Formula & Symmetry & Case & Theory & Remark & Result \\
\hline
zincite (ZnO) & - & neutral Zn-site vacancy, calculated in a cell of 36 atoms & PW91 & - & net μ$_{spin}$ per cell 1.932 μ_B; largest on-site spin moment 0.285 μ_B \\
Tl$_6$SeI$_5$ & Imm2, orthorhombic & well-separated dopants & rVV10 & doubtful & net μ$_{spin}$ per cell 0.239 μ_B; largest on-site spin moment 0.066 μ_B; binding energy E$_b$ of the defect pair (negative for attraction) -0.182 eV \\
Mg$_3$Zn$_2$HgO$_6$ & C2, monoclinic & N-for-O substitution (site 2 of 3), substitution level 1/18 & r2SCAN & - & net μ$_{spin}$ per cell 1 μ_B; largest on-site spin moment 0.510 μ_B \\
In$_2$Al$_2$P$_3$Bi & Pm, monoclinic & Ge-for-Bi substitution, substitution level 1/4 & PBEsol+D3(BJ) & doubtful & net μ$_{spin}$ per cell 0.160 μ_B; largest on-site spin moment 0.025 μ_B \\
HfZr$_3$O$_8$ & Amm2, orthorhombic & neutral interstitial Li, calculated in a cell of 24 atoms & PBEsol & - & net μ$_{spin}$ per cell 0.968 μ_B; largest on-site spin moment 0.135 μ_B \\
Na3VO4 & I-42m & neutral V-on-Na antisite (site 1 of 2), under +2.4% of biaxial strain in the (001) plane, 32-atom cell & PBEsol & - & net μ$_{spin}$ per cell 4 μ_B; largest on-site spin moment 1.631 μ_B \\
Ge$_3$Si$_3$N$_8$ & P$\bar{6}$, hexagonal & neutral N-site vacancy (next to 2 Ge and 1 Si), calculated in a cell of 28 atoms & PBEsol & doubtful & net μ$_{spin}$ per cell 0.167 μ_B; largest on-site spin moment 0.037 μ_B \\
SnSiO4 & I41/amd & Ta substituting for Sn, 25% Ta & PBEsol & doubtful & net μ$_{spin}$ per cell 0.249 μ_B; largest on-site spin moment 0.054 μ_B \\
ZrSn2S5Se & P3m1 & As substituting for Se, 1 in 4 & optB88-vdW & doubtful: the moment doesn't fit the electron count, so bands are partly filled on this k-mesh & net μ$_{spin}$ per cell 0.778 μ_B; largest on-site spin moment 0.171 μ_B \\
CdZn2Te3 & P63mc & Al substituting for Zn (site 1 of 2), 1 in 12 & r2SCAN+D3(BJ)-ATM & doubtful & net μ$_{spin}$ per cell 0.111 μ_B; largest on-site spin moment 0.027 μ_B \\
CsK3IBr3 & Pm-3m & neutral K vacancy, 32-atom cell & PW91 & - & net μ$_{spin}$ per cell 0.992 μ_B; largest on-site spin moment 0.083 μ_B \\
willemite-II Si$_3$N$_4$ & - & neutral N-site vacancy, calculated in a cell of 28 atoms & PBEsol & - & net μ$_{spin}$ per cell 0.999 μ_B; largest on-site spin moment 0.092 μ_B \\
calcite-type NiCO$_3$ & - & N-for-O substitution, 16.7% N substitution & PW91 & not the ground state & net μ$_{spin}$ per cell 3 μ_B; largest on-site spin moment 1.315 μ_B \\
NiPS$_3$ & C2/m, monoclinic & neutral S-on-P antisite defect, calculated in a cell of 30 atoms & PBE+D3(BJ) & doubtful & net μ$_{spin}$ per cell 0.165 μ_B; largest on-site spin moment 1.019 μ_B \\
HfZrBr$_8$ & P2, monoclinic & neutral interstitial Br, calculated in a cell of 30 atoms & vdW-DF2 & - & net μ$_{spin}$ per cell 1 μ_B; largest on-site spin moment 0.427 μ_B \\
GaAl$_2$As$_3$ & P3m1, trigonal & Mg-for-Ga substitution, substitution level 1/4 & WC & doubtful & net μ$_{spin}$ per cell 0.191 μ_B; largest on-site spin moment 0.017 μ_B \\
RbPb2PBr2 & P-6m2 & S substituting for P, 1 in 4 & SCAN & doubtful & net μ$_{spin}$ per cell 0.213 μ_B; largest on-site spin moment 0.019 μ_B \\
GaAlO3 & Cm & P substituting for O (next to 1 Al and 2 Ga), 8.33% P & PBEsol & - & net μ$_{spin}$ per cell 1 μ_B; largest on-site spin moment 0.304 μ_B \\
GaSe & - & neutral Ga-site vacancy in a sheet, 36-atom simulation cell, biaxially strained in-plane by +2% & PBEsol & doubtful & net μ$_{spin}$ per cell 0.424 μ_B; largest on-site spin moment 0.009 μ_B \\
CoCr2O4 & I41/amd & Mn substituting for Co, 1 in 4 & r2SCAN & - & net μ$_{spin}$ per cell 10 μ_B; largest on-site spin moment 4.371 μ_B \\
NaCoF4 & Cmmm & O substituting for F (next to 1 Co), 25% O & LDA & - & net μ$_{spin}$ per cell 3 μ_B; largest on-site spin moment 1.962 μ_B \\
Hf$_3$TiO$_8$ & Fmm2, orthorhombic & La-for-Hf substitution (4-fold site), substitution level 1/6 & r2SCAN & - & net μ$_{spin}$ per cell 1 μ_B; largest on-site spin moment 0.139 μ_B \\
Cd$_3$SeTe$_2$ & Cm, monoclinic & Bi-for-Se substitution, substitution level 1/5 & HSE06 & doubtful & net μ$_{spin}$ per cell 1 μ_B \\
Ba2LaSbO6 & R-3 & Mg substituting for La, 1 in 4 & PBEsol & doubtful & net μ$_{spin}$ per cell 0.081 μ_B; largest on-site spin moment 0.072 μ_B \\
HfSnPtSe$_6$ & P3m1, trigonal & Ti-for-Sn substitution, substitution level 1/4 & PBE+D3(BJ) & doubtful & net μ$_{spin}$ per cell 0.109 μ_B; largest on-site spin moment 0.027 μ_B \\
zinc-blende AlAs & F-43m & Si substituting for Al, 1 in 16 & r2SCAN & doubtful: the moment doesn't fit the electron count, so bands are partly filled on this k-mesh & net μ$_{spin}$ per cell 0.636 μ_B; largest on-site spin moment 0.054 μ_B \\
Li$_2$TaPO$_6$ & R3, rhombohedral & neutral P-site vacancy, calculated in a cell of 40 atoms & r2SCAN & doubtful: the moment doesn't fit the electron count, so bands are partly filled on this k-mesh & net μ$_{spin}$ per cell 2.218 μ_B; largest on-site spin moment 0.450 μ_B \\
Al$_2$PAs & P3m1, trigonal & neutral As-site vacancy (site 2 of 3), calculated in a cell of 48 atoms & PBEsol & doubtful: the moment doesn't fit the electron count, so bands are partly filled on this k-mesh & net μ$_{spin}$ per cell 0.778 μ_B; largest on-site spin moment 0.052 μ_B \\
W$_2$Mo$_2$SeTe$_7$ & P3m1, trigonal & neutral Mo-site vacancy (site 2 of 2), calculated in a cell of 36 atoms & rev-vdW-DF2 & doubtful & net μ$_{spin}$ per cell 0.498 μ_B; largest on-site spin moment 0.046 μ_B \\
Ti3Co20B6 & Fm-3m & neutral Co interstitial, 29-atom cell & PBE & doubtful & net μ$_{spin}$ per cell 17.35 μ_B \\
M'-type YTaO$_4$ & - & neutral Ta-site vacancy, calculated in a cell of 24 atoms & vdW-DF-C09 & - & net μ$_{spin}$ per cell 5 μ_B; largest on-site spin moment 1.038 μ_B \\
ZB InP & - & neutral In-site vacancy, calculated in a cell of 32 atoms & LDA & doubtful: the moment doesn't fit the electron count, so bands are partly filled on this k-mesh & net μ$_{spin}$ per cell 1.871 μ_B; largest on-site spin moment 0.307 μ_B \\